According to ωB97X-D3(BJ), gaseous ZrCl3(NHMe)⁻ (doublet, anion of: trichloro(methylamido)zirconium) has a smallest zirconium–chlorine internuclear separation (central atom to ligand) of 2.449 Å, a center-to-ligand d_max(Zr–Cl) of 2.459 Å, an internuclear separation R(Zr–N) of 2.049 Å, a smallest Cl–Zr–Cl bond angle of 103 deg, a largest chlorine–zirconium–chlorine bond angle of 128 deg and a minimum bond angle θ(Cl–Zr–N) of 100 deg.

At the r2SCAN+rVV10 level, an inhibitor layer of butylphosphonic acid (bound by BuPO3H2 → PC4H10O3* + ½ H2) on bare W(110) (1.48 nm² cell) (remark: this method missed its lab check on layers' densities and losses; its electronic state is in doubt) shows an incremental reaction energy per molecule from 4.7 to 5.4 molecules per nm² of -2.43 eV and an incremental reaction energy per molecule from 5.4 to 6.1 molecules per nm² of -0.11 eV.

According to DFT-r2SCAN, a metal with a share of the trapped electrons at an O vacancy holding one H (charge -1; with two electrons trapped on metals) in amorphous 2:3:1 indium-gallium-zinc oxide (remark: such values missed their lab check, which had only other elements; a learned potential made the glass; most sites may ionize in a larger cell; some sites include a lasting rearrangement of the glass; most sites are probably less stable than at charge +1) has a mean absolute nuclear quadrupole coupling constant C_Q of indium-115 across 5 sites where that atom is indium of 215 MHz, a magnitude of the ¹¹⁵In NQCC C_Q, lowest of 5 In-occupied sites of 95 MHz, an unsigned quadrupolar coupling C_Q of the ¹¹⁵In nucleus, greatest value among 5 sites where the species is In of 344 MHz and a 1σ spread in the magnitude of C_Q(¹¹⁵In) across 5 In sites of 91 MHz.

According to DD-PBE0 on HSE06 geometries, Tc on Si's site in α-quartz SiO2 (space group P3221) (charge +2, spin 1/2, about C2 symmetry, nucleus: Tc with 4 O at 1.74 to 1.75 Å, part of the defect and with the most spin) has a net spin within the atom's Voronoi cell of 0.687 electrons.

At the r2SCAN molecular dynamics level, the recoil ejection of Cl from the surface of initially bare TiN(100), then modified (N replaced by 3 Cl: 1.4 per nm²) (kick along the outward normal to the Cl atom, which has 1 Cl-Ti bond to the surface and is outermost, 0.71 nm² cell at 0 K) (remark: not checked against measurements; the fragment may still share charge with the slab where its flight was stopped; from the kinematics of one elastic head-on hit from behind, so not a sputtering threshold) shows a binary-collision lower limit on the He ion energy needed for the threshold recoil of 11.4 eV, a binary-collision lower limit on the Ne ion energy needed for the threshold recoil of 4.51 eV, a binary-collision lower limit on the Ar ion energy needed for the threshold recoil of 4.19 eV, a binary-collision lower limit on the Kr ion energy needed for the threshold recoil of 4.99 eV, a binary-collision lower limit on the Xe ion energy needed for the threshold recoil of 6.23 eV and a threshold incident electron energy E_th for knock-on ejection of 63.5 keV.

According to r2SCAN+rVV10, the band of the antisymmetric Hf-O stretch of O bonded to two Hf (mixed with the skeletal bend at Hf bonded to seven O; one mode per cell) at the reacting site before the step (O)2HfCl2* + H2O → (O)2HfCl(OH)* + HCl (earlier: HfCl4 binds at O-H and loses Cl as HCl, then the grafted group loses Cl as HCl to another O-H) on hydroxylated monoclinic HfO2(-111) with terminal and bridging OH densities of 2.3 and 2.3 nm⁻² respectively (1.3 nm² supercell) has a mean bond distance of the stretching bonds of 1.916 Å, an interatomic force constant along the bond axis, from the Cartesian Hessian of 21.4 eV/Å² and a share of the assigned vibration in the band of 69 %.

According to r2SCAN on HSE06 geometries, a vacancy of B in BN (space group F-43m) (charge -2, spin 1/2, about C3v symmetry, nucleus: N with 4 B at 1.56 to 1.59 Å, 2.44 Å from the atom with the most spin, mean of 3 alike) has a ¹⁴N nuclear quadrupole coupling constant of 0.07 MHz and a net spin within the atom's Voronoi cell of 0.041 electrons.

At the HISS level, amorphous indium gallium oxide (1:5 In:Ga) with one O replaced by F (O site, first coordination shell in the undefected structure: 2 Ga (1.87, 1.89 Å) + 1 In (2.13 Å)) (remark: a learned potential made the glass; not checked against measurements; one site in one model) shows a (+1/-1) thermodynamic transition level below the conduction band edge of -0.15 eV.

At the rev-vdW-DF2 level, the conversion of adsorbed TaCl5 and adsorbed AlCl2 into adsorbed TaCl4 and adsorbed AlCl3 on Al-terminated Al3Ta(110) (remark: this method missed its lab check) shows an E_TS − E_IS, with the reactants adsorbed separately as the initial state of 0.10 eV.

According to PBE0-D3(BJ), gaseous AlH(N(CH3)2)2 has a permanent dipole moment of 0.84 D, an orbital energy of the HOMO, ε_HOMO of -5.96 eV, a computed HOMO/LUMO gap, ΔE(H-L) of 5.72 eV, a zero-point vibrational energy (ZPVE) of 450.6 kJ mol⁻¹ and a standard absolute entropy, 298 K of 410 J/(mol K).

According to r2SCAN+rVV10, the reaction 1/2 N2(g) → N(surface) on N/Ru(0001) with 7.9 N atoms nm⁻² adsorbed on the originally clean surface (surface unit cell of 0.76 nm²) (remark: this method missed its lab check) has a coverage-averaged reaction energy, 0 → this coverage of -0.78 eV and an incremental reaction energy, averaged from 5.3 per nm² up to this coverage of -0.23 eV.

According to transition-state theory on r2SCAN-D4//ωB97M-V, the gas-phase reaction GaBr3 + NH3 → GaBr2(NH2) + HBr (remark: not checked against measurements; the saddle lies below the separated products; the barrier from the reactants' complex may be much higher) has a log10 of the rate per molecule in s⁻¹ at a co-reactant partial pressure of 100 Pa and 200 °C of -2.1, a log10 of the rate per molecule in s⁻¹ at a co-reactant partial pressure of 100 Pa and 300 °C of -1.2 and a log10 of the rate per molecule in s⁻¹ at a co-reactant partial pressure of 100 Pa and 400 °C of -0.6.

At the scalar-relativistic PBE0 level, an isolated neutral Sc–Lu atom pair (zero of energy at infinitely separated atoms, lowest electronic state obtained) (remark: not checked against measurements) shows an interatomic potential at 1.3 Å of 36.20 eV, an interatomic potential at 1.4 Å of 23.75 eV, an interatomic potential at 1.5 Å of 15.58 eV, an interatomic potential at 1.6 Å of 10.25 eV, an interatomic potential at 1.8 Å of 3.992 eV and an interatomic potential at 2 Å of 1.406 eV.

At the r2SCAN+rVV10 level, the reaction In(C2H5)* + F* + C2H6(g) → In(C2H5)2* + HF(g) at a top In atom (originally bonded to 6 F) on InF3(01-12) (surface unit cell of 1.17 nm²) (remark: not checked against measurements; a state may be metastable) shows a ΔE_rxn for the ligand-uptake step of 2.22 eV.

According to r2SCAN+rVV10, wurtzite AlN with Cr on 33.3% of the cation sites (stress-free, one quasi-random Al32Cr16N48 cell, uniform polarization reversal through the layered hexagonal structure) (remark: an electronic state is unsure) has a volume per cation site at the transition state of 20.46 Å³ and a c/a ratio in the transition-state geometry of 1.317.

According to DFT-r2SCAN, a Zn atom (neighbours O at 1.98, 1.99, 2.15 and 2.16 Å; H at 1.74 Å; nearest metal Zn at 2.60 Å; 1.74 Å from the defect) at interstitial H (charge -1; as H on metal; nearest metals Zn at 1.7 Å, Zn at 1.7 Å, Zn at 1.8 Å, In at 2.9 Å and Zn at 3.3 Å) in amorphous In-Ga-Zn oxide (In:Ga:Zn = 5:1:6) (remark: such values missed their lab check; a learned potential made the glass; usually not the lowest form at this charge; includes a lasting rearrangement of the glass) has a ⁶⁷Zn quadrupolar coupling constant C_Q of 13.7 MHz and an EFG tensor asymmetry of 0.66.

According to RPBE//rev-vdW-DF2, the reaction MoCp(CO)2(NO)* + O* → Mo(CO)2(NO)* + cyclo[CH(O)CHCHCHCH]* on Mo(111) (remark: this method puts whole depositions too far uphill) has a reaction energy relative to isolated adsorbed species, without coadsorbate interactions of 1.00 eV.

According to transition-state theory on PBEsol with r2SCAN+rVV10's prefactor, an isolated Ru adatom on Cu(100) whose top layer contains Pt at a fraction of 1/4 (remark: not checked against measurements; the adatom is metastable, as it's lower once it enters or rearranges the surface; the added element's arrangement is assumed; the prefactor is assumed, and may be tenfold off) has a surface exchange rate per path for the adatom at 25 °C of 2.8 s⁻¹, a surface exchange rate per path for the adatom at 100 °C of 770 s⁻¹, a surface exchange rate per path for the adatom at 250 °C of 470000 s⁻¹ and a surface exchange rate per path for the adatom at 400 °C of 1.6e+07 s⁻¹.

At the HSE06 ΔSCF on r2SCAN geometries level, a Zn atom (with a share of the trapped electrons; neighbours O at 2.03, 2.03 and 2.04 Å; nearest metal Ga at 2.40 Å; 2.83 Å from the defect) at interstitial H (charge -1; as a hydroxyl; nearest metals Ga at 2.4 Å, Ga at 2.6 Å, Ga at 2.6 Å, Ga at 2.8 Å and Zn at 2.8 Å) in amorphous GaZnO_x (Ga/Zn = 5/1) (remark: not checked against measurements; a learned potential made the glass; it may ionize in a larger cell; metals trap two of the electrons, and in HSE06 such forms are almost never as stable as charge +1; includes a lasting rearrangement of the glass; without the cell's charged background, about 0.2 eV higher per unit of positive charge) shows a Zn 2p binding energy relative to the average for zinc in the defect-free film of -0.38 eV.

According to ωB97M-V//ωB97X-D3(BJ), the gas-phase dissociation Y(vinyl)Cl2⁺ (rearranged) → Y(vinyl)Cl⁺ + Cl (remark: not checked against measurements) has a 0 K dissociation energy of 2.59 eV.

At the transition-state theory on optB88-vdW//r2SCAN+rVV10 level, the reaction Ru(dmbd)(CO)2* + H2 → RuH(CO)2(dmbd·H)* on a-Al2O3 surface terminated by OH (7.2 nm⁻²), with Ru(dmbd)(CO)2 chemisorbed through loss of CO from Ru(dmbd)(CO)3 (in-plane cell area 1.11 nm², pressure of the gas 10 Pa) (remark: not checked against measurements; a higher saddle may lie on the way; an unconfirmed saddle; from a constrained structure, not a true saddle; one patch of a glass that a learned potential made; the slab has a lower form) shows a log k (base 10, k in s⁻¹) for the surface reaction from the adsorbed state at 250 °C of 0.0.

At the r2SCAN molecular dynamics level, the recoil ejection of Cl from the surface of chlorine-terminated germanium (100) in the 2×1 reconstruction (one Cl at each end of every dimer) (PKA: outermost Cl with 1 Cl–Ge bond to the surface, E_PKA = 4.043 eV, direction: outward normal, cell: 1.28 nm², temperature: 0 K, one trajectory) shows a local moment μ_Cl (within atomic spheres, t = 13.19 fs) of 0.00 μ_B, a local moment μ_Cl (within atomic spheres, t = 25.24 fs) of 0.00 μ_B, a local moment μ_Cl (within atomic spheres, t = 43.66 fs) of 0.00 μ_B, a local moment μ_Cl (within atomic spheres, t = 68.14 fs) of 0.46 μ_B and a local moment μ_Cl (within atomic spheres, t = 99.4 fs) of 0.51 μ_B.

According to rev-vdW-DF2, bond cleavage in Mo(CO)6* yielding Mo(CO)5* and CO* on a hexagonal MoSi2(10-11) surface terminated by Si atoms (remark: this method puts whole depositions too far uphill; the surface itself rearranges) has a reaction energy relative to isolated adsorbed species, without coadsorbate interactions of -1.70 eV.

At the RPBE//rev-vdW-DF2 level, the reaction AlH(acac)* → AlH* + acac* on Al-terminated RuAl(100) (acac: acetylacetonate) (remark: an earlier saddle may be higher; the saddle is mainly another motion than the bond's breaking) shows an activation energy (E_a) relative to the adsorbed reactant state of 1.24 eV.